DFT results

GGA-PBEsol predicts that Mo4SiCN2 (Pmm2) has a B_0 of 312 GPa.
DFT-LDA gives Cu3Zn intermetallic (P4/mmm) a heat of formation of -0.1 eV/atom. Experiment gives Cu3Zn (phase not stated) a formation enthalpy of -30.1 kJ/mol (298 K).
GGA-PBEsol predicts that W3TaSi8 (tungsten tantalum silicide) (P4/mmm) has a B_0 of 222 GPa.
DD-r2SCANH gives AgK2SbO4 (I-4) ((001) biaxial strain, ε_∥ = +2%, ε_⊥ = 0) a calculated min. direct gap of 3.974 eV.
GGA-PBEsol predicts that MgZrCd (P4/nmm) has a volume per atom of 21 Å³ per atom.
SevenNet-l3i5 (machine-learned potential) predicts that Y2ZrIn2 intermetallic (Immm) (remark: doubtful: it relaxed to a cell whose proportions differ from the given one's by over 8%) has a volume per atom of 27 Å³ per atom.
PBEsol+SOC predicts that IrAg2Co3 (P2/m) has a density of states within about 0.2 eV of the Fermi energy of 1.337 states/eV per atom, a maximum atom-resolved spin moment of 1.808 μB and a maximum absolute site-resolved orbital moment m_orb of 0.132 μB.
GGA-PBEsol gives YTlSe2 (yttrium thallium selenide) (P6_3/mmc) a hole eff. mass (directional harmonic avg.) of 0.248 m_e, a polycrystalline shear modulus in the Voigt-Reuss-Hill approximation of 24.23 GPa, a Young's modulus (Voigt–Reuss–Hill average) of 61.55 GPa, an elastic constant C11 of 73.13 GPa and an elastic constant C12 of 27.18 GPa.
MACE-MPA-0 (machine-learned potential) predicts that FePdNi4 (F-43m) has a B_0 of 196 GPa.
GGA-PBEsol predicts that ordered Mg0.25Cd0.75Se0.5Te0.5 (P3m1) (pressurized to 8 GPa) (remark: without LO-TO splitting) has a highest phonon wavenumber at q = 0 (without LO–TO splitting) of 329 cm⁻¹.
HSEsol gives NbHfAl (Imma) a calculated electronic band gap of 0.0 eV.
SCAN gives SrAg3Ga2 intermetallic (P6/mmm) a density of states within about 0.2 eV of the Fermi energy of 0.459 states/eV per atom.
GGA-PBEsol gives Ca4AlCo3O10 (calcium aluminum cobalt oxide) (Cm) (remark: doubtful) a heat of formation of -2.2 eV/atom.
GGA-PBEsol predicts that Mn2CSb (P63/mmc) (on the lattice of Nb2CSb) (remark: without LO-TO splitting) has a highest phonon wavenumber at q = 0 (without LO–TO splitting) of 459 cm⁻¹.
GGA-PBEsol predicts that Ge2N2O (Cmc21) has a polycrystalline shear modulus in the Voigt-Reuss-Hill approximation of 60.06 GPa, a Young's modulus (Voigt–Reuss–Hill average) of 143.7 GPa, a polycrystalline Poisson's ratio ν (Hill average) of 0.196, an isotropic aggregate V_P of 5.921 km s⁻¹ and an aggregate shear-wave velocity V_S of 3.640 km s⁻¹.
SOGGA11 predicts that BiCa4Te2Br (I4/mmm) has a lowest zone-centre optic mode frequency (negative when imaginary) of 44.64 cm⁻¹.